Calculated properties

*Ir(CH$_{2}$CHCH$_{2}$)(CO)$_{3}$ + *H → *Ir(CO)$_{3}$ + *CH$_{3}$CHCH$_{2}$ on Ir(100); harmonic transition-state theory on RPBE//rev-vdW-DF2 (remark: only an estimate, as no saddle converged); log10 of the forward rate constant in s⁻¹ (200 °C, per site at unit coverages) 4.8; log10 of the forward rate constant in s⁻¹ (300 °C, per site at unit coverages) 6.2; log10 of the forward rate constant in s⁻¹ (400 °C, per site at unit coverages) 7.2; log10 of the backward rate constant in s⁻¹ (300 °C, per site at unit coverages) 3.9
the reaction Rh(EtCp)(CO)2* → Rh(CO)2* + (EtCp)* on Rh(111) precovered with 1.3 (EtCp) per nm², 1.57 nm² cell; harmonic transition-state theory on r2SCAN+rVV10//rev-vdW-DF2 (remark: the same calculation in rev-vdW-DF2 missed its lab check on clean surfaces' barriers; only an estimate, as no saddle converged; the slab's lower magnetic state isn't used; may be too fast, as any rise to the separated fragments isn't counted); log10 of the forward rate constant in s⁻¹ (200 °C) 3.7; log10 of the forward rate constant in s⁻¹ (300 °C) 5.2; log10 of the forward rate constant in s⁻¹ (400 °C) 6.3; log10 of the reaction probability per collision from the gas (300 °C, if the layer doesn't block it) 0.0
reaction Al(C2H5)3Cl* + ZrCp2Cl* → Zr(C2H5)Cp2Cl* + Al(C2H5)2Cl* on Al-terminated D023-ZrAl3(110); harmonic transition-state theory on rev-vdW-DF2 (remark: this method missed its lab check on barriers; the path's real top is probably higher; only an estimate, as no saddle converged); log10 of the forward rate constant in s⁻¹ (200 °C, per site at unit coverages) 0.0; log10 of the forward rate constant in s⁻¹ (300 °C, per site at unit coverages) 2.2; log10 of the forward rate constant in s⁻¹ (400 °C, per site at unit coverages) 3.8; log10 of the backward rate constant in s⁻¹ (300 °C, per site at unit coverages) 3.4
AlH$_{2}$(N(CH$_{3}$)$_{3}$)* → AlH$_{2}$* + N(CH$_{3}$)$_{3}$* on the Al-terminated Ni$_{2}$Al$_{3}$(10$\bar{1}$1) surface; harmonic transition-state theory on r2SCAN+rVV10//rev-vdW-DF2 (remark: the same calculation in rev-vdW-DF2 missed its lab check on barriers; only an estimate, as no saddle converged); log10 of the forward rate constant in s⁻¹ (200 °C) 5.2; log10 of the forward rate constant in s⁻¹ (300 °C) 6.8; log10 of the forward rate constant in s⁻¹ (400 °C) 7.9; log10 of the backward rate constant in s⁻¹ (300 °C, per site at unit coverages) 6.6
the reaction Ru(cyclo[C(CHCH3)CHCHCHCH])(EtCp)* → Ru(EtCp)* + cyclo[C(CHCH3)CHCHCHCH]* on Ru(0001); harmonic transition-state theory on RPBE//rev-vdW-DF2 (remark: an adsorbate's ring lies on the surface, and has nearly left its metal); log10 of the forward rate constant in s⁻¹ (200 °C) 11.3; log10 of the forward rate constant in s⁻¹ (300 °C) 11.6; log10 of the forward rate constant in s⁻¹ (400 °C) 11.9
reaction Ru(dmbd)(CO)3* → Ru(CO)3* + dmbd* on Al-terminated RuAl(100) precovered with 16.1 H per nm², 1.61 nm² cell, dmbd: 2,3-dimethylbutadiene; harmonic transition-state theory on rev-vdW-DF2 (remark: this method missed its lab check on clean surfaces' barriers; DFT didn't follow the whole path; may be too fast, as any rise to the separated fragments isn't counted); log10 of the forward rate constant in s⁻¹ (200 °C) 9.6; log10 of the forward rate constant in s⁻¹ (300 °C) 10.1; log10 of the forward rate constant in s⁻¹ (400 °C) 10.5; log10 of the reaction probability per collision from the gas (300 °C, if the layer doesn't block it) 0.0
MoO(CH$_{2}$CHCH$_{2}$)(ads) → MoO(ads) + CH$_{2}$CHCH$_{2}$(ads) on Mo(111); harmonic transition-state theory on RPBE//rev-vdW-DF2 (remark: DFT didn't follow the whole path); log10 of the forward rate constant in s⁻¹ (200 °C) 8.8; log10 of the forward rate constant in s⁻¹ (300 °C) 9.7; log10 of the forward rate constant in s⁻¹ (400 °C) 10.4; log10 of the backward rate constant in s⁻¹ (300 °C, per site at unit coverages) 8.7
dissociation of adsorbed Al(C$_{2}$H$_{5}$)Cl into adsorbed AlCl and C$_{2}$H$_{5}$ on the Al-terminated NiAl(100) surface; harmonic transition-state theory on RPBE//rev-vdW-DF2; log10 of the forward rate constant in s⁻¹ (200 °C) 7.6; log10 of the forward rate constant in s⁻¹ (300 °C) 8.5; log10 of the forward rate constant in s⁻¹ (400 °C) 9.0; log10 of the backward rate constant in s⁻¹ (300 °C, per site at unit coverages) 3.2
the reaction AlH(CH3)2* → AlH(CH3)* + CH3* on Al-terminated Al3Ti(110) precovered with 15.0 F per nm², 1.4 nm² cell; harmonic transition-state theory on optB88-vdW//rev-vdW-DF2 (remark: the same calculation in rev-vdW-DF2 missed its lab check on clean surfaces' barriers; the surface itself rearranges; an adsorbed state may be short-lived; the layer has a lower arrangement that the search missed; the barrier may be too high, as the path starts above the reactants' lowest state; the saddle has no imaginary mode on a rigid slab; the layer rearranges into a higher form than its reference, and a lower one may exist; may include a further rebuilding of the surface; the saddle is mainly another motion than the bond's breaking); log10 of the forward rate constant in s⁻¹ (200 °C) -5.2; log10 of the forward rate constant in s⁻¹ (300 °C) -2.1; log10 of the forward rate constant in s⁻¹ (400 °C) 0.0
SiHOC(CH$_{3}$)(CHC(CH$_{3}$)(O))* → SiH* + acac* on Pt(111), acac: acetylacetonate; harmonic transition-state theory on r2SCAN+rVV10//rev-vdW-DF2 (remark: the same calculation in rev-vdW-DF2 missed its lab check on barriers); log10 of the forward rate constant in s⁻¹ (200 °C) 2.8; log10 of the forward rate constant in s⁻¹ (300 °C) 4.7; log10 of the forward rate constant in s⁻¹ (400 °C) 6.1; log10 of the backward rate constant in s⁻¹ (300 °C, per site at unit coverages) 10.0
the reaction SiBrCl3* → SiCl3* + Br* on Si-terminated ZrSi2(021) (axes c < a < b); harmonic transition-state theory on optB88-vdW//rev-vdW-DF2 (remark: the same calculation in rev-vdW-DF2 missed its lab check on barriers; DFT didn't follow the whole path); log10 of the forward rate constant in s⁻¹ (200 °C) 9.7; log10 of the forward rate constant in s⁻¹ (300 °C) 10.2; log10 of the forward rate constant in s⁻¹ (400 °C) 10.5; log10 of the backward rate constant in s⁻¹ (300 °C, per site at unit coverages) -5.1; log10 of the reaction probability per collision from the gas (300 °C) -2.3
reaction Ru(CO)4* → Ru(CO)3* + CO* on Ru/Si-terminated CsCl-type RuSi(110) precovered with 10.3 H per nm², slab area 0.97 × 10⁻¹⁴ cm² per cell; harmonic transition-state theory on RPBE//rev-vdW-DF2 (remark: the layer rearranges into a higher form than its reference, and a lower one may exist; it may split as it lands; only an estimate, as no saddle converged; may be too fast, as any rise to the separated fragments isn't counted); log10 of the forward rate constant in s⁻¹ (200 °C) 11.4; log10 of the forward rate constant in s⁻¹ (300 °C) 11.6; log10 of the forward rate constant in s⁻¹ (400 °C) 11.7
reaction SiH4* → SiH3* + H* on Si-terminated MnP-type RhSi(011) (axes b < a < c) precovered with 4.4 PF3 per nm², slab area 1.58 × 10⁻¹⁴ cm² per cell; harmonic transition-state theory on optB88-vdW//rev-vdW-DF2 (remark: the same calculation in rev-vdW-DF2 missed its lab check on clean surfaces' barriers; an adsorbed state may be short-lived; it may split as it lands; no saddle was found on the path); log10 of the forward rate constant in s⁻¹ (200 °C) 10.5; log10 of the forward rate constant in s⁻¹ (300 °C) 10.7; log10 of the forward rate constant in s⁻¹ (400 °C) 10.9
reaction Cu(iPr-amd)* → Cu(CH3CH(CH3)NC(CH3)NC(CH3)CH3)* + H* on Al/Cu-terminated θ-CuAl2(101), iPr-amd: N,N'-diisopropylacetamidinate; harmonic transition-state theory on rev-vdW-DF2 (remark: this method missed its lab check on barriers); log10 of the forward rate constant in s⁻¹ (200 °C) 0.2; log10 of the forward rate constant in s⁻¹ (300 °C) 2.7; log10 of the forward rate constant in s⁻¹ (400 °C) 4.4; log10 of the backward rate constant in s⁻¹ (300 °C, per site at unit coverages) 5.5; log10 of the reaction probability per collision from the gas (300 °C) 0.0
TiO(CH$_{3}$CH(CH$_{3}$)O)* → TiO* + CH$_{3}$CH(CH$_{3}$)O* on N/Ti-terminated TiN(100); harmonic transition-state theory on optB88-vdW//rev-vdW-DF2 (remark: the same calculation in rev-vdW-DF2 missed its lab check on barriers); log10 of the forward rate constant in s⁻¹ (200 °C) -6.8; log10 of the forward rate constant in s⁻¹ (300 °C) -3.4; log10 of the forward rate constant in s⁻¹ (400 °C) -1.0; log10 of the backward rate constant in s⁻¹ (300 °C, per site at unit coverages) 8.8
bond scission in adsorbed CH$_{2}$N yielding CH$_{2}$* + N* on the Ni/Si termination of NiSi(010) (Miller indices for b < a < c); harmonic transition-state theory on r2SCAN+rVV10//rev-vdW-DF2 (remark: the same calculation in rev-vdW-DF2 missed its lab check on barriers); log10 of the forward rate constant in s⁻¹ (200 °C) 0.0; log10 of the forward rate constant in s⁻¹ (300 °C) 2.4; log10 of the forward rate constant in s⁻¹ (400 °C) 4.1; log10 of the backward rate constant in s⁻¹ (300 °C, per site at unit coverages) -7.4
reaction Ti(N(CH3)2)3(Cp)* → Ti(N(CH3)2)2(Cp)* + N(CH3)2* on Si/Ti-terminated C54-TiSi2(131) (axes a < b < c); harmonic transition-state theory on r2SCAN+rVV10//rev-vdW-DF2 (remark: the same calculation in rev-vdW-DF2 missed its lab check on barriers; an adsorbate's ring lies on the surface, and has nearly left its metal); log10 of the forward rate constant in s⁻¹ (200 °C) 2.7; log10 of the forward rate constant in s⁻¹ (300 °C) 4.6; log10 of the forward rate constant in s⁻¹ (400 °C) 5.8
SiCl_ads + H_ads -> HCl_ads + Si_ads on CoSi$_{2}$(110) (mixed Co/Si-terminated); harmonic transition-state theory on optB88-vdW//rev-vdW-DF2 (remark: the same calculation in rev-vdW-DF2 missed its lab check on barriers); log10 of the forward rate constant in s⁻¹ (200 °C, per site at unit coverages) -6.4; log10 of the forward rate constant in s⁻¹ (300 °C, per site at unit coverages) -2.8; log10 of the forward rate constant in s⁻¹ (400 °C, per site at unit coverages) -0.4; log10 of the backward rate constant in s⁻¹ (300 °C, per site at unit coverages) 8.1
Si$_{3}$H$_{8}$* → SiH$_{3}$SiHSiH$_{3}$* + H* over Si-terminated Mo$_{3}$Si(110) in the presence of 3.0 CO per nm², slab area 1.35 × 10⁻¹⁴ cm² per cell; harmonic transition-state theory on optB88-vdW//rev-vdW-DF2 (remark: the same calculation in rev-vdW-DF2 missed its lab check on clean surfaces' barriers; it may split as it lands); log10 of the forward rate constant in s⁻¹ (200 °C) 7.8; log10 of the forward rate constant in s⁻¹ (300 °C) 8.7; log10 of the forward rate constant in s⁻¹ (400 °C) 9.4
reaction Hf(N(CH3)2)Cp(NH)* → HfCp(NH)* + N(CH3)2* on Hf/N-terminated HfN(100); harmonic transition-state theory on r2SCAN+rVV10//rev-vdW-DF2 (remark: the same calculation in rev-vdW-DF2 missed its lab check on barriers); log10 of the forward rate constant in s⁻¹ (200 °C) -0.5; log10 of the forward rate constant in s⁻¹ (300 °C) 1.9; log10 of the forward rate constant in s⁻¹ (400 °C) 3.6; log10 of the backward rate constant in s⁻¹ (300 °C, per site at unit coverages) 5.6
O transfer to the surface (WOCl$_{4}$* → WCl$_{4}$* + O*) on the Si-terminated (112) slab of tetragonal WSi$_{2}$ with a preadsorbed H layer of 7.2 atoms nm⁻², slab area 1.24 × 10⁻¹⁴ cm² per cell; harmonic transition-state theory on RPBE//rev-vdW-DF2 (remark: the layer rearranges into a higher form than its reference, and a lower one may exist; DFT didn't follow the whole path; may be too fast, as any rise to the separated fragments isn't counted; the reactant is unbound in this method, so this means little); log10 of the forward rate constant in s⁻¹ (200 °C) 0.2; log10 of the forward rate constant in s⁻¹ (300 °C) 2.5; log10 of the forward rate constant in s⁻¹ (400 °C) 4.1
Si$_{3}$H$_{8}$* dissociation to SiH$_{3}$SiHSiH$_{3}$* and H* on Mo/Si-terminated t-MoSi$_{2}$(110); harmonic transition-state theory on RPBE//rev-vdW-DF2 (remark: an adsorbate has partly split; it probably has a faster way to split); log10 of the forward rate constant in s⁻¹ (200 °C) 9.8; log10 of the forward rate constant in s⁻¹ (300 °C) 10.3; log10 of the forward rate constant in s⁻¹ (400 °C) 10.7; log10 of the backward rate constant in s⁻¹ (300 °C, per site at unit coverages) 9.0